First-principles data

When Gd2O3 (C2/m) is measured, the refractive index is 2.04 (B-type, at 589 nm, only one index listed). According to HSE06, on the structure from r2SCAN, of the electrons alone, at long wavelengths, monoclinic gadolinia has a Δn of 0.039 and a refractive index n of 2.013. According to HSE06, of the electrons alone, at long wavelengths, Ag$_{3}$Li$_{2}$O$_{6}$Re (#12) has a Δn of 0.259 and a refractive index n of 2.484. At the r2SCAN, of the electrons alone, at long wavelengths level, ordered CdSiAs$_{1.5}$P$_{0.5}$ (#5) shows a Δn of 0.034 and a refractive index n of 3.300. According to r2SCAN, of the electrons alone, at long wavelengths, HfMg$_{4}$O$_{12}$W$_{2}$ (#148) has a Δn of 0.027 and a refractive index n of 2.114. According to r2SCANh, of the electrons alone, at long wavelengths, Cu$_{2}$S$_{2}$SiTe$_{2}$Zn (#5) has a Δn of 0.127 and a refractive index n of 2.803. According to r2SCAN, of the electrons alone, at long wavelengths, B$_{2}$O$_{7}$SiSr$_{2}$ (#113) has a Δn of 0.011 and a refractive index n of 1.730. At the HSE06, on the structure from r2SCAN, of the electrons alone, at long wavelengths level, O$_{6}$Ru$_{2}$Sr (#162) shows a Δn of 0.974 and a refractive index n of 2.522. According to r2SCAN, of the electrons alone, at long wavelengths, AuCs$_{2}$O$_{4}$P (#12) has a Δn of 0.105 and a refractive index n of 1.609. At the r2SCANh, of the electrons alone, at long wavelengths level, Bi$_{3}$O$_{7}$Ta (#63) shows a Δn of 0.023 and a refractive index n of 2.450. At the r2SCAN, of the electrons alone, at long wavelengths level, BeLa$_{2}$O$_{4}$ (#14) shows a Δn of 0.063 and a refractive index n of 2.122. At the PBE0, of the electrons alone, at long wavelengths level, CCa$_{2}$N$_{2}$O$_{3}$Si (#189) shows a Δn of 0.211 and a refractive index n of 1.665. According to PBE0, of the electrons alone, at long wavelengths, GaNbO$_{6}$Sr$_{2}$ (#225) has a Δn of 0.000 and a refractive index n of 2.031. At the HSE06, on the structure from r2SCAN, of the electrons alone, at long wavelengths level, TiTaVO6 (P42nm) shows a Δn of 0.130 and a refractive index n of 2.334. According to r2SCAN, of the electrons alone, at long wavelengths, BeF$_{5}$Na$_{3}$ (#140) has a Δn of 0.004 and a refractive index n of 1.361. At the r2SCAN+U, of the electrons alone, at long wavelengths level, BeCrO4 (I-4) shows a Δn of 0.002 and a refractive index n of 1.768. According to r2SCANh, of the electrons alone, at long wavelengths, silicon dicarbide (#96) has a Δn of 0.055 and a refractive index n of 3.227. According to r2SCAN, of the electrons alone, at long wavelengths, GeO$_{6}$Si$_{2}$ (#5) has a Δn of 0.010 and a refractive index n of 1.600. According to HSEsol, of the electrons alone, at long wavelengths, CaSe$_{4}$Sm$_{2}$ (#122) has a Δn of 0.002 and a refractive index n of 2.830. At the r2SCAN, of the electrons alone, at long wavelengths level, Cd$_{3}$S$_{2}$Se (#43) shows a Δn of 0.003 and a refractive index n of 2.414. According to r2SCANh, of the electrons alone, at long wavelengths, CGaMgN$_{3}$ (#156) has a Δn of 0.172 and a refractive index n of 1.940. Experiment gives Al2O3 (sapphire, R-3c) a size of the birefringence of 0.008 (single crystal, at 1053 nm) and a refractive index of 1.755 (at 1000 nm). According to r2SCAN, of the electrons alone, at long wavelengths, aluminum oxide (#12) has a Δn of 0.048 and a refractive index n of 1.644. At the r2SCAN, of the electrons alone, at long wavelengths level, O$_{9}$Sm$_{2}$Zr$_{3}$ (#2) shows a Δn of 0.042 and a refractive index n of 2.151. At the PBE0, of the electrons alone, at long wavelengths level, HfO$_{4}$Sn (#26) shows a Δn of 0.240 and a refractive index n of 1.891. At the r2SCANh, of the electrons alone, at long wavelengths level, Bi$_{2}$O$_{9}$Ti$_{3}$ (#158) shows a Δn of 0.218 and a refractive index n of 2.433. Measurements on PbTiO3 (P4mm) find a refractive index of 2.75 (tetragonal, at 589 nm). At the r2SCAN, of the electrons alone, at long wavelengths level, tetragonal PTO (#99) shows a Δn of 0.065 and a refractive index n of 2.437. According to r2SCAN, of the electrons alone, at long wavelengths, BrO$_{2}$Pa (#63) has a Δn of 0.237 and a refractive index n of 2.081. According to HSE06, of the electrons alone, at long wavelengths, ordered BaHf$_{0.125}$Ti$_{0.875}$O$_{3}$ (#107) has a Δn of 0.086 and a refractive index n of 2.202. According to r2SCAN, of the electrons alone, at long wavelengths, BCaGaO$_{4}$ (#37) has a Δn of 0.061 and a refractive index n of 1.646. As measured, TiO2 (P42/mnm) has a size of the birefringence of 0.287 (rutile, at 589 nm) and a refractive index of 2.6 (rutile, single crystal, at 1000 nm). According to r2SCAN, of the electrons alone, at long wavelengths, rutile (titania) has a Δn of 0.230 and a refractive index n of 2.645. Measurements on BaWO4 (I41/a) find a refractive index of 1.84 (tetragonal, at 1064 nm). At the r2SCANh, of the electrons alone, at long wavelengths level, scheelite-type BaWO4 (I41/a) shows a Δn of 0.000 and a refractive index n of 1.781. According to HSE06, of the electrons alone, at long wavelengths, CaMo$_{2}$O$_{7}$ (#4) has a Δn of 0.082 and a refractive index n of 1.612. At the HSE06, on the structure from r2SCAN+U, of the electrons alone, at long wavelengths level, AlCrO₂(OH)₂ (Pm, #6) shows a Δn of 0.035 and a refractive index n of 1.927.